DD-RSH-CAM gives monoclinic ordered CsAgCdTe$_{1.5}$Se$_{0.5}$ (C2) a calculated bandgap of 2.13 eV.